Simulation summary

Calculations on GeMnO₆Sr₂ (P-3m1) with r2SCAN+rVV10 (remark: not the ground state) yield a net moment of 0.30 μB per atom.
With LDA, we obtain for nickelous oxide (R-3m) (+3% [11-20] uniaxial strain, lateral dimensions fixed) a net moment of 0.00 μB per atom.
Calculations on NiAs-type manganese monoselenide (P6₃/mmc) (under uniaxial strain of +1% in the [1-100] direction) with r²SCAN yield a net moment of 0.00 μB per atom.
Calculations on FeI₂P₂Ta (P-6m2) (biaxially strained by -1.6% in the (0001) plane) with PBE+D3(BJ) yield a net moment of 0.20 μB per atom.
With HSE06, we obtain for zinc-blende iron monoxide (F-43m) (remark: not the ground state) a net moment of 2.03 μB per atom.
Calculations on perovskite O₃SrV (-1.5% biaxial strain in (110), no Poisson relaxation) with LDA (remark: doubtful) yield a net moment of 0.04 μB per atom.
With GGA-PBE, we obtain for a two-dimensional structure of vanadium(IV) selenide (both in-plane lattice constants changed by +1%) a net moment of 0.33 μB per atom.
Calculations on BaMn₉Sn₄ (I4/mcm) with GGA-PBE yield a net moment of 1.50 μB per atom.
With PBEsol+U, we obtain for caesium nickel chloride (P6₃/mmc) (under uniaxial strain of +2.4% in the [0001] direction) a net moment of 0.40 μB per atom.
Calculations on Co₃Ni₂Pd₂ (R3m) with GGA-PBE yield a net moment of 1.03 μB per atom.
Calculations on CdMnSe₂ (Cm) with LAK yield a net moment of 0.00 μB per atom.
Calculations on GdNi (Cmcm) (under uniaxial strain of -1.2% in the [001] direction) with GGA-PBE yield a net moment of 3.62 μB per atom. Measurements on unstrained GdNi (Cmcm) find a saturation moment per atom of 3.7 μB (bulk magnetization).
Calculations on BiBrMn₂ (P3m1) (cell parameters taken from Mn₂BiCl) with PBE+U yield a net moment of 0.00 μB per atom.
Calculations on Br₃CsTi (P6₃/mmc) with GGA-PBEsol yield a net moment of 0.23 μB per atom.
With r²SCAN, we obtain for GaMo₄Se₈ (F-43m) a net moment of 0.08 μB per atom.
With PBE+U, we obtain for CsFeMo₂O₈ (P-3m1) a net moment of 0.42 μB per atom.
Calculations on δ-iron monoselenide (biaxially strained by +1.5% in the (0001) plane) with revTPSS yield a net moment of 1.28 μB per atom.
With LDA, we obtain for MnO₆SnTi₂ (R3) (biaxially strained by -1% in the (0001) plane) a net moment of 0.50 μB per atom.
Calculations on a two-dimensional structure of CrSSe (cell parameters taken from VSSe) with GGA-PBE yield a net moment of 0.74 μB per atom.
Calculations on Ba2MnSn2O7 (P-421m) with PBE+U yield a net moment of 0.00 μB per atom.
Calculations on FeMn₂Te₃ (R32) (biaxially strained by -1.5% in the (0001) plane) with GGA-PBE yield a net moment of 1.57 μB per atom.
Calculations on CrTiCN (Cm) (at 3 GPa) with GGA-PBEsol yield a net moment of 0.00 μB per atom.
With GGA-PBE, we obtain for NiFe (C2/m) (-1.6% uniaxial strain along [001]) a net moment of 1.63 μB per atom. As measured, unstrained Fe0.5Ni0.5 (alloy, Fm-3m) has a saturation moment per atom of 1.56 μB (single crystal, 300 K, disordered, volume magnetization).
Calculations on Li2MnNb3O8 (R3m) with HSE06 yield a net moment of 0.14 μB per atom.